At the r²SCAN+rVV10 level, the etch step (*Ge)GeH2(OH) + H2O(g) → *GeH + GeH2(OH)2(g) (H2O breaking the last Ge-Ge back bond) on Ge(111):H (1 H per top Ge) (1.25 nm² surface cell) (remark: so low a frequency is only rough) shows a transition-state imaginary frequency ν‡ (lower limit) of 117 cm-1.